{"formula": "bare Cu(111)", "case": "reaction [C4H10O3P]* + MoO2Cl2 → Cl* + [C4H10O3P]MoO2Cl* at a full inhibitor layer of butylphosphonic acid (bound by BuPO3H2 → PC4H10O3* + ½ H2; 5.4 per nm²), 1.48 nm² cell, gas at 10 Pa", "xc": "transition-state theory on r2SCAN+rVV10", "remark": "not checked against measurements; a higher saddle may lie on the way; from a constrained structure, not a true saddle; the top is only an upper limit; the top may be a constrained point on the way into the layer; with estimated vibrations", "log10 of the prefactor of the reaction from the adsorbed state in s⁻¹ (400 °C)": 12.2}
{"formula": "a-HfO2 with an OH site density of 6.7 sites/nm²", "case": "reaction SiH3(nBu) → SiH2(nBu)* + H* (with one of the surface's OH pulled off it and onto the Si in the product's settled form, so that the unit has no bond to the surface; SiH3(nBu) = butylsilane), A = 1.19 nm², P = 10 Pa", "xc": "transition-state theory on r2SCAN+rVV10", "remark": "this method missed its lab check on sticking probabilities; one patch of a glass that a learned potential made; with estimated vibrations", "log10 of the prefactor of the reaction from the adsorbed state in s⁻¹ (250 °C)": 10.9, "log10 of the rate constant of the reaction from the adsorbed state in s⁻¹ (250 °C)": 2.3}
{"formula": "bare Ru(0001)", "case": "reaction Ru(acac)3 → Ru(acac)2* + acac* (Ru(acac)3 = tris(acetylacetonato)ruthenium) at a full inhibitor layer of acetic acid (bound by AcOH → C2H3O2* + ½ H2; 7.6 per nm²), 1.57 nm² cell, gas at 10 Pa", "xc": "transition-state theory on r2SCAN+rVV10", "remark": "not checked against measurements; a surface atom is drawn up, over an unknown barrier; from a constrained structure, not a true saddle; with estimated vibrations", "log10 of the prefactor of the reaction from the adsorbed state in s⁻¹ (250 °C)": 8.6, "log10 of the rate constant of the reaction from the adsorbed state in s⁻¹ (250 °C)": -46.8}
{"formula": "bare TiN(100) slab", "case": "reaction MoO2Cl2 → MoO2Cl* + Cl* at a full inhibitor layer of 1,2-ethanedithiol (bound by ethanedithiol → C2H5S2* + ½ H2; 3.4 per nm²), A = 1.78 nm², P = 10 Pa", "xc": "transition-state theory on r2SCAN+rVV10", "remark": "not checked against measurements; from a constrained structure, not a true saddle; the inhibitors move aside, over an unknown barrier; the reference layer relaxed to a lower form; with estimated vibrations", "log10 of the prefactor of the reaction from the adsorbed state in s⁻¹ (400 °C)": 13.2, "log10 of the rate constant of the reaction from the adsorbed state in s⁻¹ (400 °C)": 7.2}
{"formula": "W(110) (clean surface)", "case": "reaction [C6H6N]* + MoCp2H2 → H* + [C6H6N]MoH(C5H5)2* (MoCp2H2 = bis(cyclopentadienyl)dihydridomolybdenum) at a full inhibitor layer of aniline (bound by aniline → C6H6N* + ½ H2; 2.7 per nm²), A = 1.48 nm², P = 10 Pa", "xc": "transition-state theory on r2SCAN+rVV10", "remark": "not checked against measurements; from a constrained structure, not a true saddle; the true top may be higher; with estimated vibrations", "log10 of the prefactor of the reaction from the adsorbed state in s⁻¹ (250 °C)": 12.2, "log10 of the rate constant of the reaction from the adsorbed state in s⁻¹ (250 °C)": -2.8}